DFT results

r2SCAN+rVV10 predicts that defect chalcopyrite In₂ZnSe₄ has a barycentre of the filled part of the Se 4p band referenced to the valence band edge Ev of -2.20 eV.
r2SCAN+rVV10 gives CsRbSiTe3 (C2/m) a barycentre of the filled part of the Te 5s band referenced to the valence band edge Ev of -10.11 eV, a Te 5p PDOS per atom integrated over occupied states of 4.7 and a barycentre of the filled part of the Te 5p band referenced to the valence band edge Ev of -1.44 eV.
r2SCAN+rVV10 predicts that AcSBr (P2₁/c) has a barycentre of the filled part of the Br 4p band referenced to the valence band edge Ev of -2.35 eV.
r2SCAN+rVV10 predicts that InRb₆P₃ (P1) has a barycentre of the filled part of the P 3p band referenced to the valence band edge Ev of -0.66 eV.
r2SCAN+rVV10 predicts that NbAgBaSe₄ (P2₁/m) has a barycentre of the filled part of the Se 4p band referenced to the valence band edge Ev of -2.24 eV.
r2SCAN+rVV10 gives SnCsSbSe₃ (P2₁/m) a barycentre of the filled part of the Sb 5s band referenced to the valence band edge Ev of -8.32 eV, a Sb 5p PDOS per atom integrated over occupied states of 2.4, a Se 4p PDOS per atom integrated over occupied states of 4.6 and a barycentre of the filled part of the Se 4p band referenced to the valence band edge Ev of -2.66 eV.
r2SCAN+rVV10 predicts that NpIn₃Y₂Te₆ (C2/m) has a barycentre of the filled part of the Np 5f band referenced to the valence band edge Ev of -1.48 eV, a Te 5s PDOS per atom integrated over occupied states of 1.7, a barycentre of the filled part of the Te 5s band referenced to the valence band edge Ev of -11.76 eV, a Te 5p PDOS per atom integrated over occupied states of 4.5 and a barycentre of the filled part of the Te 5p band referenced to the valence band edge Ev of -3.33 eV.
r2SCAN meta-GGA gives CdLi₂GeS₄ (Pmn2₁) a barycentre of the filled part of the S 3p band referenced to the valence band edge Ev of -1.63 eV.
r2SCAN+U+rVV10 gives VIn₄Cl₆ (P4/mnc) a barycentre of the filled part of the Cl 3p band referenced to the valence band edge Ev of -3.64 eV.
r2SCAN+rVV10 predicts that TlLiKI₃ (P2₁/m) has a barycentre of the filled part of the I 5p band referenced to the valence band edge Ev of -1.47 eV.
r2SCAN+U predicts that UNaCs₂Cl₆ (Fm3̄m) has a barycentre of the filled part of the Cl 3p band referenced to the valence band edge Ev of -4.18 eV.
r2SCAN+rVV10 predicts that CsTl2In3Br6 (C2/m) has a barycentre of the filled part of the In 5s band referenced to the valence band edge Ev of -2.64 eV, an In 5p PDOS per atom integrated over occupied states of 0.9, a Br 4p PDOS per atom integrated over occupied states of 5.4 and a barycentre of the filled part of the Br 4p band referenced to the valence band edge Ev of -2.09 eV.
r2SCAN+rVV10 predicts that In₂Ag₂SeS₃ (C2) has a barycentre of the filled part of the Se 4p band referenced to the valence band edge Ev of -2.67 eV, a S 3p PDOS per atom integrated over occupied states of 4.8 and a barycentre of the filled part of the S 3p band referenced to the valence band edge Ev of -3.10 eV.
r2SCAN+rVV10 predicts that PuK₂S₃ (C2/m) has a barycentre of the filled part of the S 3p band referenced to the valence band edge Ev of -1.67 eV.
r2SCAN+rVV10 predicts that Ac₂LiNaTe₄ (P2/m) has a barycentre of the filled part of the Te 5p band referenced to the valence band edge Ev of -1.41 eV.
r2SCAN+rVV10 predicts that ErPm₂Tl₃Te₆ (C2/m) has a barycentre of the filled part of the Te 5s band referenced to the valence band edge Ev of -11.20 eV, a Te 5p PDOS per atom integrated over occupied states of 4.5 and a barycentre of the filled part of the Te 5p band referenced to the valence band edge Ev of -2.67 eV.
r2SCAN+rVV10 predicts that ScCsTeSe (R3m) has a barycentre of the filled part of the Te 5p band referenced to the valence band edge Ev of -1.85 eV, a Se 4p PDOS per atom integrated over occupied states of 5.0 and a barycentre of the filled part of the Se 4p band referenced to the valence band edge Ev of -2.54 eV.
r2SCAN+rVV10 predicts that Sn₂Sr₃As₄ (C2/c) has a barycentre of the filled part of the As 4p band referenced to the valence band edge Ev of -1.79 eV.
r2SCAN meta-GGA predicts that Ag₂B₂Se₃S (C2) has a barycentre of the filled part of the S 3p band referenced to the valence band edge Ev of -4.17 eV.
r2SCAN+rVV10 gives SnHgTl₂Br₄ (C2/m) a barycentre of the filled part of the Sn 5s band referenced to the valence band edge Ev of -5.10 eV, a Sn 5p PDOS per atom integrated over occupied states of 1.4, a Br 4p PDOS per atom integrated over occupied states of 5.4 and a barycentre of the filled part of the Br 4p band referenced to the valence band edge Ev of -2.38 eV.
r2SCAN+rVV10 gives Bi₂CaTe₄ (R3̄m) a barycentre of the filled part of the Te 5p band referenced to the valence band edge Ev of -2.13 eV.
r2SCAN+rVV10 gives ScAcK₂Te₄ (P2/m) a barycentre of the filled part of the Ac 5f band referenced to the valence band edge Ev of -2.24 eV, a Te 5s PDOS per atom integrated over occupied states of 1.7, a barycentre of the filled part of the Te 5s band referenced to the valence band edge Ev of -9.95 eV, a Te 5p PDOS per atom integrated over occupied states of 4.8 and a barycentre of the filled part of the Te 5p band referenced to the valence band edge Ev of -1.57 eV.
r2SCAN+U+rVV10 gives CoTlKCl₄ (P2₁/m) a barycentre of the filled part of the Co 3d band referenced to the valence band edge Ev of -2.96 eV, a Cl 3p PDOS per atom integrated over occupied states of 5.6 and a barycentre of the filled part of the Cl 3p band referenced to the valence band edge Ev of -1.93 eV.
r2SCAN+rVV10 gives AuYBaSe₃ (P2₁/m) a barycentre of the filled part of the Se 4p band referenced to the valence band edge Ev of -2.68 eV.
r2SCAN+rVV10 predicts that CuGdBaTe₃ (Cmcm) has a barycentre of the filled part of the Cu 3d band referenced to the valence band edge Ev of -2.13 eV, a Te 5s PDOS per atom integrated over occupied states of 1.8, a barycentre of the filled part of the Te 5s band referenced to the valence band edge Ev of -10.88 eV, a Te 5p PDOS per atom integrated over occupied states of 4.9 and a barycentre of the filled part of the Te 5p band referenced to the valence band edge Ev of -2.49 eV.
r2SCAN+rVV10 predicts that Ag₃Sm₂RbSe₅ (Cmcm) has a barycentre of the filled part of the Se 4p band referenced to the valence band edge Ev of -2.50 eV.
r2SCAN+rVV10 gives Th₂KRb₃Se₆ (C2/m) a barycentre of the filled part of the Th 5f band referenced to the valence band edge Ev of -1.02 eV, a Se 4p PDOS per atom integrated over occupied states of 4.8 and a barycentre of the filled part of the Se 4p band referenced to the valence band edge Ev of -1.37 eV.
r2SCAN+rVV10 gives LuNaK₂P₂ (Ibam) a barycentre of the filled part of the P 3p band referenced to the valence band edge Ev of -1.14 eV.
r2SCAN+U+rVV10 gives VSn₂CsBr₈ (P1̄) a barycentre of the filled part of the V 3d band referenced to the valence band edge Ev of -1.95 eV, a Br 4p PDOS per atom integrated over occupied states of 5.4 and a barycentre of the filled part of the Br 4p band referenced to the valence band edge Ev of -2.24 eV.
r2SCAN+rVV10 gives InAgFr₂Br₆ (Fm3̄m) a barycentre of the filled part of the Br 4p band referenced to the valence band edge Ev of -1.79 eV.
r2SCAN+rVV10 gives NaK₂SbSe₄ (I4̄2m) a barycentre of the filled part of the Se 4p band referenced to the valence band edge Ev of -1.40 eV.
r2SCAN+rVV10 predicts that RbKSiTe2S (C2/m) has a barycentre of the filled part of the Te 5s band referenced to the valence band edge Ev of -9.90 eV, a Te 5p PDOS per atom integrated over occupied states of 4.8, a barycentre of the filled part of the Te 5p band referenced to the valence band edge Ev of -1.12 eV, a S 3p PDOS per atom integrated over occupied states of 4.7 and a barycentre of the filled part of the S 3p band referenced to the valence band edge Ev of -3.35 eV.